{"formula": "Cd2HgSSe2", "sg": "I-4m2, #119", "case": "(100) slab, t_film = 6.4 Å", "xc": "HSE06", "surface energy σ [J/m2]": 0.3}
{"formula": "copper aluminum fluoride (CuAlF6)", "sg": "R-3, #148", "case": "(11-20) slab, t_film = 9.7 Å", "xc": "r2SCAN", "surface energy σ [J/m2]": 1.0}
{"formula": "V4W3Cr", "sg": "P4/mmm", "case": "(110) surface, 10.7 Å film", "xc": "r2SCAN+rVV10", "surface energy σ [J/m2]": 3.4}
{"formula": "calcium zinc germanide (Ca2Zn3Ge)", "sg": "Pmc2_1, #26", "case": "(110) slab, t_film = 7.6 Å", "xc": "PET-OMAD-S (machine-learned potential)", "surface energy σ [J/m2]": 1.1}
{"formula": "tantalum rhodium germanide (TaRhGe)", "sg": "Pnma, #62", "case": "(010) slab, t_film = 5.7 Å", "xc": "WC", "remark": "doubtful: it includes the strain energy of another functional's geometry", "surface energy σ [J/m2]": 2.7}
{"formula": "Au5Cu2 intermetallic", "sg": "C2/c, #15", "case": "(001) slab, t_film = 10.9 Å", "xc": "PET-OMAD-S (machine-learned potential)", "remark": "doubtful: the cells may differ in a second way, such as a distortion that only some of them made, so their differences needn't come from the stated change", "surface energy σ [J/m2]": 1.2}
{"formula": "Zr3FeCu", "sg": "C2/m", "case": "(100) surface, 11.8 Å film", "xc": "r2SCAN", "surface energy σ [J/m2]": 1.8}
{"formula": "Al5As3Sb2", "sg": "R3m, #160", "case": "(11-20) slab, t_film = 6.2 Å", "xc": "r2SCAN+SOC", "remark": "doubtful: it includes the strain energy of another functional's geometry", "surface energy σ [J/m2]": 0.7}
{"formula": "magnesium cadmium telluride (Mg2Cd3Te5)", "sg": "Imm2, #44", "case": "(100) slab, t_film = 6.9 Å", "xc": "WC", "remark": "doubtful: it includes the strain energy of another functional's geometry", "surface energy σ [J/m2]": 0.4}
{"formula": "BaIr2GaSn intermetallic", "sg": "P4/nmm, #129", "case": "(100) slab, t_film = 6.6 Å", "xc": "MACE-MPA-0 (machine-learned potential)", "surface energy σ [J/m2]": 0.9}
{"formula": "InAl3PAs3", "sg": "P3m1", "case": "(11-20) surface, 8.1 Å film", "xc": "LDA", "remark": "doubtful: it includes the strain energy of another functional's geometry", "surface energy σ [J/m2]": 0.7}
{"formula": "MoPt intermetallic", "sg": "P4/mmm, #123", "case": "(101) slab, t_film = 6.8 Å", "xc": "MEAM (force field)", "surface energy σ [J/m2]": 2.3}
{"formula": "MnCu2Zn6 intermetallic", "sg": "C2/m, #12", "case": "(001) slab, t_film = 11.3 Å", "xc": "r2SCAN", "remark": "not the ground state", "surface energy σ [J/m2]": 1.3}
{"formula": "CaAg2In intermetallic", "sg": "Fm-3m, #225", "case": "(110) slab, t_film = 4.9 Å", "xc": "r2SCAN+D3(BJ)-ATM", "surface energy σ [J/m2]": 0.8}
{"formula": "Rb2Cd2OSe2", "sg": "C2/m", "case": "(010) surface, 4.3 Å film", "xc": "r2SCAN+D4", "remark": "doubtful: it includes the strain energy of another functional's geometry", "surface energy σ [J/m2]": 0.4}
{"formula": "francium lutetium sulfide (FrLuS2)", "sg": "R-3m, #166", "case": "(11-20) slab, t_film = 9.9 Å", "xc": "r2SCAN+SOC", "surface energy σ [J/m2]": 0.6}
{"formula": "barium calcium iron oxide (Ba2CaFeO6)", "sg": "Fm-3m, #225", "case": "(110) slab, t_film = 11.5 Å", "xc": "LDA", "remark": "doubtful: it includes the strain energy of another functional's geometry", "surface energy σ [J/m2]": 1.3}
{"formula": "calcium ruthenium arsenide (CaRu2As2)", "sg": "I4/mmm, #139", "case": "(100) slab, t_film = 8.3 Å", "xc": "PET-OMat-S (machine-learned potential)", "surface energy σ [J/m2]": 1.3}
{"formula": "calcium tungsten oxide (CaWO4)", "sg": "I4_1/a, #88", "case": "(101) slab, t_film = 9.5 Å", "xc": "PBEsol", "surface energy σ [J/m2]": 0.6}
{"formula": "ZrTi3N2", "sg": "Amm2", "case": "(010) surface, 3.5 Å film", "xc": "HSE06", "remark": "doubtful: it includes the strain energy of another functional's geometry", "surface energy σ [J/m2]": 2.3}
{"formula": "YSc2Pd4In intermetallic", "sg": "R-3m, #166", "case": "(10-10) slab, t_film = 6.7 Å", "xc": "LDA", "remark": "doubtful: it includes the strain energy of another functional's geometry", "surface energy σ [J/m2]": 1.7}
{"formula": "Mg3La3AuIn2 intermetallic", "sg": "P-62m, #189", "case": "(10-10) slab, t_film = 6.6 Å", "xc": "BLYP", "remark": "doubtful: it includes the strain energy of another functional's geometry", "surface energy σ [J/m2]": 0.8}
{"formula": "Y2Ni3Cu", "sg": "P63/mmc", "case": "(10-10) surface, 8.8 Å film", "xc": "PBEsol", "surface energy σ [J/m2]": 1.5}
{"formula": "cobalt nickel silicide (CoNiSi2)", "sg": "P2_1, #4", "case": "(100) slab, t_film = 13.2 Å", "xc": "PBEsol", "surface energy σ [J/m2]": 2.2}
{"formula": "NbCuAl", "sg": "I4mm", "case": "(110) surface, 12.2 Å film", "xc": "r2SCAN", "surface energy σ [J/m2]": 2.0}
{"formula": "theta-Al2Cu", "sg": "I4/mcm, #140", "case": "(101) slab, t_film = 9.4 Å", "xc": "PBEsol", "surface energy σ [J/m2]": 1.3}
{"formula": "CuZn8 intermetallic", "sg": "I4/mmm, #139", "case": "(100) slab, t_film = 8.0 Å", "xc": "PET-MAD-S 1.6 (machine-learned potential)", "surface energy σ [J/m2]": 1.0}
{"formula": "Nb3MoRu2 intermetallic", "sg": "P4/mmm, #123", "case": "(110) slab, t_film = 6.7 Å", "xc": "r2SCAN", "surface energy σ [J/m2]": 2.5}
{"formula": "WNi2 intermetallic", "sg": "Immm, #71", "case": "(110) slab, t_film = 6.4 Å", "xc": "r2SCAN", "surface energy σ [J/m2]": 2.6}
{"formula": "europium carbide (EuC2)", "sg": "I4/mmm, #139", "case": "(100) slab, t_film = 3.8 Å", "xc": "MACE-MPA-0 (machine-learned potential)", "surface energy σ [J/m2]": 1.3}
{"formula": "CoPt2Ni intermetallic", "sg": "Pmm2, #25", "case": "(110) slab, t_film = 6.5 Å", "xc": "r2SCAN+rVV10", "remark": "doubtful: it includes the strain energy of another functional's geometry", "surface energy σ [J/m2]": 2.1}
{"formula": "Ti4CoAg intermetallic", "sg": "P4/mmm, #123", "case": "(110) slab, t_film = 8.3 Å", "xc": "r2SCAN+rVV10", "remark": "doubtful: it includes the strain energy of another functional's geometry", "surface energy σ [J/m2]": 2.2}